Calculated properties

PBEsol gives the (100) Ba₄BiI₅ surface in Immm (7.7 Å thin film) a work function of 3.15 eV.
HSE06 gives the (100) Pt₄CuGa surface in C2/m (22.0 Å thin film) a work function of 5.62 eV.
optPBE-vdW predicts that the (11-20) surface of Ba2PtPdGa6 in R-3m (13.1 Å film) has a work function of 3.77 eV.
r2SCAN+SOC predicts that the (101̄0) PtAg₅ surface in P6̄2m (17.0 Å thin film) has a work function of 4.17 eV.